Simulation summary

At the Boltzmann equation in PET-MAD, on a structure that the potential relaxed and DFT didn't level, Ir$_{2}$TaTiGeAs (P$\bar{4}$m2) (temperature: 300) shows an average phonon thermal conductivity at 300 K from Boltzmann transport with an ML potential of 15.83 W/(m K), a phonon thermal conductivity in the direction of highest conductivity at 300 K from Boltzmann transport calculations with an ML potential of 17.41 W/(m K), a smallest eigenvalue of κ$_{lat}$ (ML potential, phonon BTE, T = 300 K) of 12.67 W/(m K), a MLIP-based Boltzmann-transport lattice thermal conductivity anisotropy (highest/lowest direction) at 300 K of 1.37, an orientation-averaged phonon thermal conductivity at 300 K excluding phonon-isotope scattering (BTE with MLIP force constants) of 16.07 W/(m K) and a MLIP-predicted mean relative line width of the phonon modes at 300 K from the Peierls-Boltzmann equation of 0.38 %. According to Boltzmann equation in PET-MAD, on a structure that the potential relaxed and DFT didn't, Co2Sn3Te2Se (P-1) (temperature: 300) has an average phonon thermal conductivity at 300 K from Boltzmann transport with an ML potential of 4.85 W/(m K), a phonon thermal conductivity in the direction of highest conductivity at 300 K from Boltzmann transport calculations with an ML potential of 5.45 W/(m K), a smallest eigenvalue of κ$_{lat}$ (ML potential, phonon BTE, T = 300 K) of 4.14 W/(m K), a MLIP-based Boltzmann-transport lattice thermal conductivity anisotropy (highest/lowest direction) at 300 K of 1.32, an orientation-averaged phonon thermal conductivity at 300 K excluding phonon-isotope scattering (BTE with MLIP force constants) of 4.93 W/(m K) and a MLIP-predicted mean relative line width of the phonon modes at 300 K from the Peierls-Boltzmann equation of 0.83 %. According to Boltzmann equation in PET-MAD, on a structure that the potential relaxed and DFT didn't, BaSrLa2Ga2O8 (P21) (temperature: 300) has an average phonon thermal conductivity at 300 K from Boltzmann transport with an ML potential of 1.27 W/(m K), a phonon thermal conductivity in the direction of highest conductivity at 300 K from Boltzmann transport calculations with an ML potential of 1.51 W/(m K), a smallest eigenvalue of κ$_{lat}$ (ML potential, phonon BTE, T = 300 K) of 1.11 W/(m K), a MLIP-based Boltzmann-transport lattice thermal conductivity anisotropy (highest/lowest direction) at 300 K of 1.36, an orientation-averaged phonon thermal conductivity at 300 K excluding phonon-isotope scattering (BTE with MLIP force constants) of 1.27 W/(m K) and a MLIP-predicted mean relative line width of the phonon modes at 300 K from the Peierls-Boltzmann equation of 5.21 %. According to Boltzmann equation in PET-MAD, on a structure that the potential relaxed and DFT didn't, InMg$_{2}$CuTe$_{4}$ (I$\bar{4}$2m) (temperature: 300) has an average phonon thermal conductivity at 300 K from Boltzmann transport with an ML potential of 8.76 W/(m K), a phonon thermal conductivity in the direction of highest conductivity at 300 K from Boltzmann transport calculations with an ML potential of 9.23 W/(m K), a smallest eigenvalue of κ$_{lat}$ (ML potential, phonon BTE, T = 300 K) of 7.82 W/(m K), a MLIP-based Boltzmann-transport lattice thermal conductivity anisotropy (highest/lowest direction) at 300 K of 1.18, an orientation-averaged phonon thermal conductivity at 300 K excluding phonon-isotope scattering (BTE with MLIP force constants) of 8.97 W/(m K) and a MLIP-predicted mean relative line width of the phonon modes at 300 K from the Peierls-Boltzmann equation of 1.10 %. At the Boltzmann equation in PET-MAD, on a structure that the potential relaxed and DFT didn't level, MoZn$_{3}$N$_{4}$ (P$\bar{4}$3m) (temperature: 300) shows an average phonon thermal conductivity at 300 K from Boltzmann transport with an ML potential of 45.01 W/(m K), a phonon thermal conductivity in the direction of highest conductivity at 300 K from Boltzmann transport calculations with an ML potential of 45.01 W/(m K), a smallest eigenvalue of κ$_{lat}$ (ML potential, phonon BTE, T = 300 K) of 45.01 W/(m K), a MLIP-based Boltzmann-transport lattice thermal conductivity anisotropy (highest/lowest direction) at 300 K of 1.00, an orientation-averaged phonon thermal conductivity at 300 K excluding phonon-isotope scattering (BTE with MLIP force constants) of 51.35 W/(m K) and a MLIP-predicted mean relative line width of the phonon modes at 300 K from the Peierls-Boltzmann equation of 0.74 %. At the Boltzmann equation in PET-MAD, on a structure that the potential relaxed and DFT didn't level, Al$_{3}$SbTe$_{3}$ (Cm) (temperature: 300) shows an average phonon thermal conductivity at 300 K from Boltzmann transport with an ML potential of 6.48 W/(m K), a phonon thermal conductivity in the direction of highest conductivity at 300 K from Boltzmann transport calculations with an ML potential of 9.37 W/(m K), a smallest eigenvalue of κ$_{lat}$ (ML potential, phonon BTE, T = 300 K) of 4.50 W/(m K), a MLIP-based Boltzmann-transport lattice thermal conductivity anisotropy (highest/lowest direction) at 300 K of 2.08, an orientation-averaged phonon thermal conductivity at 300 K excluding phonon-isotope scattering (BTE with MLIP force constants) of 6.80 W/(m K) and a MLIP-predicted mean relative line width of the phonon modes at 300 K from the Peierls-Boltzmann equation of 0.60 %. According to Boltzmann equation in PET-OMat, on a structure that the potential relaxed and DFT didn't, GeV2O4 (Fd-3m) (temperature: 300) has an average phonon thermal conductivity at 300 K from Boltzmann transport with an ML potential of 32.70 W/(m K), a phonon thermal conductivity in the direction of highest conductivity at 300 K from Boltzmann transport calculations with an ML potential of 32.70 W/(m K), a smallest eigenvalue of κ$_{lat}$ (ML potential, phonon BTE, T = 300 K) of 32.70 W/(m K), a MLIP-based Boltzmann-transport lattice thermal conductivity anisotropy (highest/lowest direction) at 300 K of 1.00, an orientation-averaged phonon thermal conductivity at 300 K excluding phonon-isotope scattering (BTE with MLIP force constants) of 33.39 W/(m K) and a MLIP-predicted mean relative line width of the phonon modes at 300 K from the Peierls-Boltzmann equation of 0.56 %. At the Boltzmann equation in PET-MAD, on a structure that the potential relaxed and DFT didn't level, Lu$_{2}$O$_{4}$ (C2/m) (temperature: 300) shows an average phonon thermal conductivity at 300 K from Boltzmann transport with an ML potential of 15.99 W/(m K), a phonon thermal conductivity in the direction of highest conductivity at 300 K from Boltzmann transport calculations with an ML potential of 17.44 W/(m K), a smallest eigenvalue of κ$_{lat}$ (ML potential, phonon BTE, T = 300 K) of 13.13 W/(m K), a MLIP-based Boltzmann-transport lattice thermal conductivity anisotropy (highest/lowest direction) at 300 K of 1.33, an orientation-averaged phonon thermal conductivity at 300 K excluding phonon-isotope scattering (BTE with MLIP force constants) of 16.00 W/(m K) and a MLIP-predicted mean relative line width of the phonon modes at 300 K from the Peierls-Boltzmann equation of 1.41 %. According to Boltzmann equation in PET-MAD, on a structure that the potential relaxed and DFT didn't, delafossite copper aluminum dioxide (R$\bar{3}$m) (temperature: 300) has an average phonon thermal conductivity at 300 K from Boltzmann transport with an ML potential of 60.87 W/(m K), a phonon thermal conductivity in the direction of highest conductivity at 300 K from Boltzmann transport calculations with an ML potential of 78.30 W/(m K), a smallest eigenvalue of κ$_{lat}$ (ML potential, phonon BTE, T = 300 K) of 52.15 W/(m K), a MLIP-based Boltzmann-transport lattice thermal conductivity anisotropy (highest/lowest direction) at 300 K of 1.50, an orientation-averaged phonon thermal conductivity at 300 K excluding phonon-isotope scattering (BTE with MLIP force constants) of 62.09 W/(m K) and a MLIP-predicted mean relative line width of the phonon modes at 300 K from the Peierls-Boltzmann equation of 1.12 %. Experiment gives CuAlO2 (R-3m) a thermal conductivity of 3.5 W/(m K) (delafossite, 298 K). At the Boltzmann equation in PET-MAD, on a structure that the potential relaxed and DFT didn't level, SnZn$_{2}$Ge$_{2}$As$_{2}$Se (P$\bar{4}$m2) (temperature: 300) shows an average phonon thermal conductivity at 300 K from Boltzmann transport with an ML potential of 15.75 W/(m K), a phonon thermal conductivity in the direction of highest conductivity at 300 K from Boltzmann transport calculations with an ML potential of 17.36 W/(m K), a smallest eigenvalue of κ$_{lat}$ (ML potential, phonon BTE, T = 300 K) of 12.52 W/(m K), a MLIP-based Boltzmann-transport lattice thermal conductivity anisotropy (highest/lowest direction) at 300 K of 1.39, an orientation-averaged phonon thermal conductivity at 300 K excluding phonon-isotope scattering (BTE with MLIP force constants) of 16.56 W/(m K) and a MLIP-predicted mean relative line width of the phonon modes at 300 K from the Peierls-Boltzmann equation of 0.72 %. At the Boltzmann equation in PET-MAD, on a structure that the potential relaxed and DFT didn't level, Sn$_{17}$Ge$_{2}$ (P1) (temperature: 300) shows an average phonon thermal conductivity at 300 K from Boltzmann transport with an ML potential of 0.62 W/(m K), a phonon thermal conductivity in the direction of highest conductivity at 300 K from Boltzmann transport calculations with an ML potential of 0.68 W/(m K), a smallest eigenvalue of κ$_{lat}$ (ML potential, phonon BTE, T = 300 K) of 0.56 W/(m K), a MLIP-based Boltzmann-transport lattice thermal conductivity anisotropy (highest/lowest direction) at 300 K of 1.20, an orientation-averaged phonon thermal conductivity at 300 K excluding phonon-isotope scattering (BTE with MLIP force constants) of 0.63 W/(m K) and a MLIP-predicted mean relative line width of the phonon modes at 300 K from the Peierls-Boltzmann equation of 3.37 %. According to Boltzmann equation in PET-MAD, on a structure that the potential relaxed and DFT didn't, GaAlO3 (P63/mmc) (temperature: 300, grain: 20) has an average phonon thermal conductivity at 300 K from Boltzmann transport with an ML potential of 10.92 W/(m K), a phonon thermal conductivity in the direction of highest conductivity at 300 K from Boltzmann transport calculations with an ML potential of 11.03 W/(m K), a smallest eigenvalue of κ$_{lat}$ (ML potential, phonon BTE, T = 300 K) of 10.69 W/(m K), a MLIP-based Boltzmann-transport lattice thermal conductivity anisotropy (highest/lowest direction) at 300 K of 1.03, an orientation-averaged phonon thermal conductivity at 300 K excluding phonon-isotope scattering (BTE with MLIP force constants) of 11.00 W/(m K) and a MLIP-predicted mean relative line width of the phonon modes at 300 K from the Peierls-Boltzmann equation of 2.40 %.